Computed values

* rhombohedral Mg18Zn8WO27 [R-3m]: r²SCAN bulk elastic modulus 171 GPa
* FeB-type TiSi [Pnma]: r²SCAN resistivity scaling figure of merit ρ0 × λ 31.5 10⁻¹⁶ Ω m², ρλ along the best axis 29.9 10⁻¹⁶ Ω m², resistivity × electron MFP, worst axis 32.4 10⁻¹⁶ Ω m², degree of current spin polarization (negative when minority-spin dominated) 0.00 %
* Mn3In2F8 [C2/m]: r2SCAN+U+rVV10 theoretical smallest valence-to-conduction band separation at the same k-point 3.19 eV
* orthorhombic Bi2ZnO5 [Pbca]: HSE theoretical smallest valence-to-conduction band separation at the same k-point 1.40 eV
* orthorhombic HgGa4Sb4Te [Imm2]: the study of doping limits (r2SCAN+rVV10, against HSE06's band edges) EF − EV at the p-type doping limit 0.03 eV, depth of the n-type pinning level below the bottom of the conduction band 0.034 eV
* tetragonal CuGa2AsTe2 [I-4m2]: r²SCAN ε_elec from r2SCAN 12.69
* cubic Si3As4 [P-43m]: the study of doping limits (r2SCAN, against HSE06's band edges) depth of the n-type pinning level below the bottom of the conduction band -0.80 eV, EF − EV at the p-type doping limit -0.12 eV
* orthorhombic SrNbO3(100) slab: r2SCAN+rVV10 specific surface energy 1.65 J/m^2
* cubic FeTeSe [P213]: r²SCAN rigidity modulus 36 GPa, modulus of elasticity in tension 86 GPa
* cubic MgIn3 [Pm-3m]: r²SCAN cell volume per atom 24.2 A^3/atom
* monoclinic Gd7TmMo12O48 [Cm]: HSE (remark: 4f levels left out) theoretical band gap Eg 5.03 eV
* rhombohedral AgMgCl3 [R-3]: r2SCAN+rVV10 cell volume per atom 21.9 A^3/atom